Q: What does RPBE on rescaled r²SCAN geometries give for a freestanding (111) thin film (t = 3.11 nm) of Ir (space group Fm3̄m) (thickness: 14 atomic layers, top-side adsorbate: ordered O at 7.8 atoms/nm², temperature: 300 K, transport direction: [101̄]) (remark: not checked against measurements)?
A: The ballistic conductance per unit width for a Fermi level shift of -0.2 eV is 56.9 G₀/nm, the ballistic conductance per unit width for a Fermi level shift of -0.1 eV is 56.8 G₀/nm, the ballistic conductance per unit width for a Fermi level shift of +0.1 eV is 56.2 G₀/nm and the ballistic conductance per unit width for a Fermi level shift of +0.2 eV is 55.4 G₀/nm.

Task: estimate the r2SCAN meta-GGA result for a freestanding (100) thin film (t = 1.14 nm) of Rh (space group Fm3̄m) (thickness: 6 atomic layers, top-side adsorbate: ordered H at 6.9 atoms/nm², temperature: 300 K, transport direction: [011]) (remark: not checked against measurements).
Answer: width-normalised Sharvin conductance GSh/W 20.7 G₀/nm, ballistic conductance normalised to cross-sectional area 1.40 ×10¹⁵ S/m², area-normalized ballistic conductance relative to bulk 0.606, conductivity ratio σ/σ_bulk assuming equal, constant relaxation times 0.429 and ballistic conductance ratio G/G_clean (same crystallographic direction) 0.761

Q: What does PBEsol on rescaled r²SCAN geometries give for a freestanding (111) thin film (t = 4.98 nm) of Ag (space group Fm3̄m) (21 monolayers, 300 K, transport along [12̄1]) (remark: not checked against measurements)?
A: The width-normalised Sharvin conductance GSh/W is 53.9 G₀/nm, the ballistic conductance normalised to cross-sectional area is 0.849 ×10¹⁵ S/m², the area-normalized ballistic conductance relative to bulk is 0.959 and the conductivity ratio σ/σ_bulk assuming equal, constant relaxation times is 0.937.

Q: What does RPBE on rescaled r²SCAN geometries give for a freestanding (111) thin film (t = 3.07 nm) of CoSi₂ (space group Fm3̄m) (30 atomic planes, both sides ending in Si 0.77 Å above the adjacent Co plane as cut, ordered N overlayer adsorbed on the upper side at 8.2 atoms nm⁻², current in the [101̄] direction at 300 K) (remark: not checked against measurements)?
A: The ballistic conductance per unit width for a Fermi level shift of -0.2 eV is 30.1 G₀/nm, the ballistic conductance per unit width for a Fermi level shift of -0.1 eV is 28.7 G₀/nm, the ballistic conductance per unit width for a Fermi level shift of +0.1 eV is 25.6 G₀/nm and the ballistic conductance per unit width for a Fermi level shift of +0.2 eV is 23.6 G₀/nm.

Task: estimate the PBEsol + non-self-consistent spin-orbit coupling on rescaled r²SCAN geometries result for a freestanding (101̄0) thin film (t = 0.76 nm) of TaN (space group P6̄m2) (6 atomic layers thick, inequivalent surfaces, Ta termination on top, current in the [12̄10] direction at 300 K) (remark: not checked against measurements).
Answer: width-normalised Sharvin conductance GSh/W 6.23 G₀/nm, ballistic conductance normalised to cross-sectional area 0.635 ×10¹⁵ S/m², area-normalized ballistic conductance relative to bulk 33.5 and conductivity ratio σ/σ_bulk assuming equal, constant relaxation times 38.2

Task: estimate the PBEsol on rescaled r²SCAN geometries result for a free-standing 1.78 nm thick (110) film of Mo (space group Im-3m) (8 atomic layers, with 7.1 F atoms/nm² adsorbed in an ordered layer on the top face, 300 K, current along [1-1-1]) (remark: not checked against measurements).
Answer: ballistic conductance per unit width for a Fermi level shift of -0.2 eV 24.7 G₀/nm, ballistic conductance per unit width for a Fermi level shift of -0.1 eV 24.9 G₀/nm, ballistic conductance per unit width for a Fermi level shift of +0.1 eV 25.0 G₀/nm and ballistic conductance per unit width for a Fermi level shift of +0.2 eV 26.8 G₀/nm

Task: estimate the r2SCAN meta-GGA result for a freestanding (100) thin film (t = 0.75 nm) of RuAl (space group Pm3̄m) (conduction along [011] at 300 K, ordered array of 5.6 nitrogen adatoms per nm² on the upper face of 5 atomic layers ending in aluminum on both sides) (remark: not checked against measurements; the adsorbed layer is unstable against desorbing as molecules).
Answer: width-normalised Sharvin conductance GSh/W 6.96 G₀/nm, ballistic conductance normalised to cross-sectional area 0.724 ×10¹⁵ S/m², area-normalized ballistic conductance relative to bulk 0.532, conductivity ratio σ/σ_bulk assuming equal, constant relaxation times 0.539 and ballistic conductance ratio G/G_clean (same crystallographic direction) 1.52

Q: What does RPBE on rescaled r²SCAN geometries give for a freestanding (110) thin film (t = 0.72 nm) of Al₃Sc (space group Pm3̄m) (conduction along [001] at 300 K, ordered array of 4.2 nitrogen adatoms per nm² on the upper face of 5 atomic layers ending in aluminum on both sides) (remark: not checked against measurements)?
A: The ballistic conductance per unit width for a Fermi level shift of -0.2 eV is 5.51 G₀/nm, the ballistic conductance per unit width for a Fermi level shift of -0.1 eV is 5.23 G₀/nm, the ballistic conductance per unit width for a Fermi level shift of +0.1 eV is 3.47 G₀/nm and the ballistic conductance per unit width for a Fermi level shift of +0.2 eV is 3.20 G₀/nm.